{"compound": "CuSrSb (11-20)", "space_group": "P6_3/mmc", "system": "film thickness 8.9 Å", "method": "r2SCAN", "remark": "doubtful: it includes the strain energy of another functional's geometry", "γ_surf [J m⁻²]": 0.86}
{"compound": "TiSb2 (101)", "space_group": "I4/mcm", "system": "film thickness 4.3 Å", "method": "r2SCAN", "remark": "doubtful: it includes the strain energy of another functional's geometry", "γ_surf [J m⁻²]": 0.88}
{"compound": "Cu3In2AlO6", "space_group": "C2/m", "system": "(100) surface, 10.1 Å film", "method": "PBEsol", "γ_surf [J m⁻²]": 1.24}
{"compound": "MnBaGe (100)", "space_group": "P4/nmm", "system": "film thickness 7.9 Å", "method": "LDA", "remark": "doubtful: this method may have relaxed the cell to another structure than the given one", "γ_surf [J m⁻²]": 0.78}
{"compound": "MgK2H2F2 (001)", "space_group": "I4/mmm", "system": "film thickness 13.3 Å", "method": "SevenNet-l3i5 (machine-learned potential)", "γ_surf [J m⁻²]": 0.13}
{"compound": "KSnAs", "space_group": "P63mc", "system": "(10-10) surface, 14.2 Å film", "method": "LDA", "remark": "doubtful: it includes the strain energy of another functional's geometry", "γ_surf [J m⁻²]": 0.73}
{"compound": "BiInNi2 (100)", "space_group": "Pmn2_1", "system": "film thickness 8.1 Å", "method": "PW91", "remark": "doubtful: it includes the strain energy of another functional's geometry", "γ_surf [J m⁻²]": 0.92}
{"compound": "AlGaAsSb (11-20)", "space_group": "P3m1", "system": "film thickness 4.2 Å", "method": "PBE", "γ_surf [J m⁻²]": 0.38}
{"compound": "IrO2", "space_group": "P42/mnm", "system": "(110) surface, 9.6 Å film", "method": "PBE", "γ_surf [J m⁻²]": 1.46}
{"compound": "B20 CoSi", "space_group": "P213", "system": "(001) surface, 11.0 Å film", "method": "LDA", "remark": "doubtful: it includes the strain energy of another functional's geometry", "γ_surf [J m⁻²]": 2.38}
{"compound": "CdHg2S3", "space_group": "P3m1", "system": "(11-20) surface, 8.5 Å film", "method": "Stillinger-Weber (force field)", "γ_surf [J m⁻²]": 0.75}
{"compound": "In2PAs", "space_group": "I-42d", "system": "(110) surface, 8.4 Å film", "method": "LDA", "remark": "doubtful: it includes the strain energy of another functional's geometry", "γ_surf [J m⁻²]": 0.73}
{"compound": "AgCeSb2 (100)", "space_group": "P4/nmm", "system": "film thickness 4.4 Å", "method": "r2SCAN", "remark": "doubtful: it includes the strain energy of another functional's geometry", "γ_surf [J m⁻²]": 0.78}
{"compound": "GaIn2SbAs2 (11-20)", "space_group": "P3m1", "system": "film thickness 8.8 Å", "method": "PBE+D3(BJ)", "remark": "doubtful: it includes the strain energy of another functional's geometry", "γ_surf [J m⁻²]": 0.62}
{"compound": "zinc-blende ZnS", "space_group": "F-43m", "system": "(110) surface, 3.8 Å film", "method": "PBE+D3(BJ)", "remark": "doubtful: it includes the strain energy of another functional's geometry", "γ_surf [J m⁻²]": 0.68}
{"compound": "rutile MoO2 (001)", "space_group": "P4_2/mnm", "system": "film thickness 5.4 Å", "method": "rVV10", "remark": "doubtful: it includes the strain energy of another functional's geometry", "γ_surf [J m⁻²]": 1.49}
{"compound": "hawleyite (CdS)", "system": "(110)-oriented surface, film thickness 18.6 Å", "method": "WC", "remark": "doubtful: it includes the strain energy of another functional's geometry", "γ_surf [J m⁻²]": 0.50}
{"compound": "PtZrSi (110)", "space_group": "F-43m", "system": "film thickness 10.7 Å", "method": "PBE", "remark": "doubtful: it includes the strain energy of another functional's geometry", "γ_surf [J m⁻²]": 1.97}
{"compound": "Y2O3 (0001)", "space_group": "R-3c", "system": "film thickness 7.5 Å", "method": "PET-OMat-S (machine-learned potential)", "γ_surf [J m⁻²]": 1.30, "measured": "Y2O3 (cubic, Ia-3): mean surface energy 1.66 J/m² (surface enthalpy)"}
{"compound": "Zr2N", "space_group": "P42/mnm", "system": "(001) surface, 6.6 Å film", "method": "MACE-MPA-0 (machine-learned potential)", "γ_surf [J m⁻²]": 2.08}
{"compound": "NaTl-type ZnLi (111)", "space_group": "Fd-3m", "system": "film thickness 14.2 Å", "method": "LDA", "remark": "doubtful: it includes the strain energy of another functional's geometry", "γ_surf [J m⁻²]": 0.85}
{"compound": "AlAs (110)", "system": "film thickness 12.2 Å", "method": "r2SCAN", "remark": "doubtful: it includes the strain energy of another functional's geometry", "γ_surf [J m⁻²]": 0.86}
{"compound": "cubic ZrOS (001)", "system": "film thickness 8.6 Å", "method": "LDA", "remark": "doubtful: it includes the strain energy of another functional's geometry", "γ_surf [J m⁻²]": 1.56}
{"compound": "Al2YGe2 (11-20)", "space_group": "P-3m1", "system": "film thickness 4.2 Å", "method": "PET-OMat-S (machine-learned potential)", "γ_surf [J m⁻²]": 0.84}